First-principles data

| Compound | Space group | System | Theory | Remark | Result |
|---|---|---|---|---|---|
| Ru3Ti2Sc | P4/mmm, tetragonal | V_Sc[0] defect, 54-atom cell | hybrid DFT (HSE06) | doubtful | density of states within about 0.4 eV of the Fermi energy 0.325 states/eV per atom |
| Ga4Pd3Ba | P4/mmm, tetragonal | - | DFT (PBEsol) | - | bulk modulus B_0 85 GPa |
| AuAsO4(100) slab | I-4, tetragonal | 6.0 Å film | MACE-MPA-0 (machine-learned potential) | - | surface energy per unit area 0.32 J m⁻² |
| Ga3Rh2Sr2 | C2/m, monoclinic | Ni_Rh defect, 1 in 8 | DFT (PBEsol) | - | density of states within about 0.4 eV of the Fermi energy 0.457 states/eV per atom |
| Zn3YMg3(0001) slab | P63/m, hexagonal | 11.4 Å film | optB86b-vdW | - | workfunction 3.86 eV |
| post-perovskite MgGeO3 | - | C_O defect (4-fold site), 1 in 30 | DFT (r2SCAN) | - | net spin magnetization integrated over the cell 2 μ_B |
| Al2CuAsSe2 | I-4m2, tetragonal | Sb_Se defect, 1 in 10 | DFT-LDA | - | net spin magnetization integrated over the cell 0.941 μ_B; largest local spin magnetic moment μ_spin 0.337 μ_B |
| CaMg5Se6 | C2/m | (010) surface, 11.7 Å film | DFT (PBEsol) | - | surface energy per unit area 0.86 J m⁻² |
| GaSc3 | - | slab model of the (10-10) surface, about 11 Å thick, with Fe for the outermost Sc | DFT (r2SCAN) | - | workfunction 4.13 eV |
| Sc12Y2Se15S | P-4m2, tetragonal | - | hybrid DFT (HSE06) | - | density of states within about 0.4 eV of the Fermi energy 0.338 states/eV per atom |
| Hf3Ge | P1, triclinic | V_Hf[0] defect (next to 3 Ge and 10 Hf), 32-atom cell, Hf-rich | DFT-LDA | doubtful: it includes the strain energy of another functional's geometry | formation energy 3.39 eV |
| Zr6N5(110) slab | C2/m, monoclinic | 4.6 Å film | hybrid DFT (HSE06) | doubtful: it includes the strain energy of another functional's geometry | surface energy per unit area 2.28 J m⁻² |
| Al5Ga3As8 | Cm, monoclinic | Sn_Al defect (site 3 of 4), 1 in 20 | DFT (PBEsol) | - | calculated max. energy gap near E_F 0.926 eV; calculated E_LUMO − E_HOMO 0.000 eV |
| WCo4Al | P-3m1 | (10-10) surface, 8.0 Å film | WC | - | magnetic moment per atom 0.79 μB per atom |
| In3AlZn4Rh4Ir4 | P-43m, cubic | - | DFT (r2SCAN) | - | Poisson's ratio (Voigt–Reuss–Hill average) 0.311; longitudinal acoustic velocity (polycrystalline average) 5.002 km s⁻¹; polycrystalline shear wave velocity 2.621 km s⁻¹; Debye temperature Θ_D from the average sound velocity 356.9 K |
| Li2UMo2O10 | P-1 | F substituting for O (site 4 of 5), 10% F | DFT (r2SCAN) | - | net spin magnetization integrated over the cell 1 μ_B; largest local spin magnetic moment μ_spin 0.505 μ_B |